First-principles data

Ti2AlC (P63/mmc), O trapped at a vacancy of Ti, O next to 3 Ti, one Al atom moved from its own site to a site of Ti, including the vacancy's formation, O taken from O2 gas, removed Ti referred to the pure element
functional: PBEsol on rescaled r2SCAN geometries
remark: not checked against measurements
solution energy E_sol excluding zero-point energy: 0.00 eV
impurity solution energy after r2SCAN zero-point correction: 0.02 eV

Ti2N (P42/mnm), Pt on the Ti site
functional: optB86b-vdW on r2SCAN geometries
remark: not checked against measurements
Pt impurity formation energy, referenced to bulk Pt and bulk Ti: 2.75 eV

densified vitreous SiO2, one HF molecule, most stable location in one simulation box, center-to-nearest-atom distance in undisturbed glass: 2.53 Å, shortest contact: H···O 1.63 Å
functional: r2SCAN on r2SCAN+rVV10 geometries
remark: not checked against measurements; the glass is a bond-switching model
solution energy E_sol (gas-phase reference, negative = bound): -0.30 eV

TaSi2 (P6222), interstitial Au atom
functional: optB86b-vdW on r2SCAN geometries
remark: not checked against measurements
solution energy of Au relative to bulk Au: 4.52 eV

organosilica glass (SiCOH) with Si:CH3 = 3:1 (model composition Si30C10O55H30), one CO2 molecule, most stable location in one simulation box, center-to-nearest-atom distance in undisturbed glass: 2.47 Å, shortest contact: C···H 2.62 Å
functional: PBE0-D3(BJ) on r2SCAN+rVV10 geometries
remark: not checked against measurements; the glass is a bond-switching model
solution energy E_sol (gas-phase reference, negative = bound): -0.33 eV

extra Sb atom in fluorosilicate glass (SiOF) with 7% F, charge +3, Fermi level at the gap centre, ⟨lowest-energy site⟩ averaged over the simulation cells
functional: PBEsol on r2SCAN geometries
remark: not checked against measurements; the glass is a bond-switching model
solution energy referenced to bulk Sb: 7.66 eV
incorporation energy relative to an isolated Sb atom: 4.56 eV

ruthenium interstitial in amorphous La2O3, charge +4, Fermi level at the gap centre, ⟨lowest-energy site⟩ averaged over the simulation cells
functional: HSE06 on r2SCAN geometries
remark: not checked against measurements; a learned potential made the glass; the glass settled further in some cells; this method may prefer other sites
incorporation energy relative to an isolated Ru atom: -3.72 eV

Pt (Fm-3m), interstitial N atom, preferred site, N with 4 Pt nearest neighbors, NH3 as N source and H2 as by-product
functional: PBEsol on rescaled r2SCAN geometries
remark: the same calculation in r2SCAN missed its lab check on heats of solution; run without spin, though r2SCAN would give the crystal moments
solution energy E_sol excluding zero-point energy: 3.23 eV
impurity solution energy after r2SCAN zero-point correction: 2.84 eV

RuTi (Pm-3m), Mo on the Ru site
functional: RPBE on r2SCAN geometries
remark: not checked against measurements
Mo impurity formation energy, referenced to bulk Mo and bulk Ru: 0.94 eV

IrO2 (P42/mnm), Cu on the O site
functional: optB86b-vdW on r2SCAN geometries
remark: not checked against measurements; a structure wasn't relaxed in its final electronic state
defect formation energy of dissolved Cu, chemical potentials set by bulk Cu and O2: 4.91 eV

sodium interstitial in amorphous Si3N4, charge +1, Fermi level at the gap centre, ⟨lowest-energy site⟩ averaged over the simulation cells
functional: r2SCAN meta-GGA
remark: not checked against measurements; a learned potential made the glass; the guest binds to a flaw of the glass in some cells
solution energy referenced to bulk Na: -0.93 eV
incorporation energy relative to an isolated Na atom: -2.00 eV

Mo (Im-3m), interstitial F atom, preferred site, F with 4 Mo nearest neighbors, HF as F source and H2 as by-product
functional: PBEsol on rescaled r2SCAN geometries
remark: not checked against measurements
solution energy E_sol excluding zero-point energy: 4.48 eV
impurity solution energy after r2SCAN zero-point correction: 4.45 eV

IrAl (Pm-3m), interstitial Cl atom, Cl incorporated from HCl with loss of H2, at its preferred site coordinated to 2 Al and 2 Ir
functional: r2SCAN meta-GGA
remark: not checked against measurements; the real crystal is probably full of vacancies, unlike this ideal one; the small cell strains the interstitial, raising its energy
solution energy E_sol excluding zero-point energy: 9.51 eV
E_sol (with ZPE): 9.54 eV

TiAlN2 (I41/amd), Cu on the Al site, alloy with an ordered atomic arrangement
functional: PBEsol on r2SCAN geometries
remark: not checked against measurements
Cu impurity formation energy, referenced to bulk Cu and bulk Al: 3.19 eV

an extra Li atom in hydrogenated amorphous silicon carbide (SiC:H) with 42% H, charge +1, Fermi level at mid-gap, mean over cells' lowest sites
functional: DD-PBE0 on r2SCAN geometries
remark: not checked against measurements; the glass is a bond-switching model; the glass settled further in some cells
incorporation energy relative to an isolated Li atom: -1.52 eV

Ta2C (P-3m1), Si on C's site, rich limits set by the pure elements or spontaneous vacancies, ignoring other compounds
functional: r2SCAN meta-GGA
remark: not checked against measurements
heat of solution of bulk silicon at the Ta-rich limit: 2.02 eV
heat of solution of bulk silicon at the C-rich limit: 4.22 eV

TiTaN2 (I41/amd), Li on the Ta site, alloy with an ordered atomic arrangement
functional: PBEsol on r2SCAN geometries
remark: not checked against measurements
Li impurity formation energy, referenced to bulk Li and bulk Ta: -0.56 eV

an extra V atom in amorphous W2N, relaxed from the largest voids, mean over sites
functional: PBEsol on r2SCAN geometries
remark: not checked against measurements; a learned potential made the glass; the glass settled further at some sites
solution energy referenced to bulk V: -0.97 eV

WSi2 (I4/mmm), Ta on the W site
functional: PBEsol on r2SCAN geometries
remark: not checked against measurements; may not be converged with the cell's size
Ta impurity formation energy, referenced to bulk Ta and bulk W: -0.24 eV

organosilicate glass (SiCOH) with two methyl groups to three Si (modelled as Si27C18O45H54), one Xe atom, at one cell's lowest site, centred 2.93 Å from the nearest atom of the undisturbed glass, closest contact Xe to H 3.29 Å
functional: rev-vdW-DF2 on r2SCAN+rVV10 geometries
remark: not checked against measurements; the glass is a bond-switching model
solution energy E_sol (gas-phase reference, negative = bound): -0.18 eV

Ti3SiC2 (P63/mmc), Co on C's site
functional: RPBE on r2SCAN geometries
remark: not checked against measurements
Co impurity formation energy, referenced to bulk Co and diamond: 4.18 eV

Ni3Al (Pm-3m), interstitial B atom, preferred site, B with 6 Ni nearest neighbors, B2H6 as B source and H2 as by-product
functional: PBEsol on rescaled r2SCAN geometries
remark: not checked against measurements; run without spin, though r2SCAN would give the crystal moments
solution energy E_sol excluding zero-point energy: -0.95 eV
impurity solution energy after r2SCAN zero-point correction: -1.25 eV

Ti5Si3 (P63/mcm), interstitial Au atom
functional: r2SCAN meta-GGA
remark: not checked against measurements; it pushes an atom of Si off its site
solution energy of Au relative to bulk Au: 1.35 eV

sodium interstitial in amorphous Al3O3N, charge +1, Fermi level at the gap centre, ⟨lowest-energy site⟩ averaged over the simulation cells
functional: PBEsol on r2SCAN geometries
remark: not checked against measurements; a learned potential made the glass; the glass settled further in some cells
solution energy referenced to bulk Na: -0.90 eV
incorporation energy relative to an isolated Na atom: -2.06 eV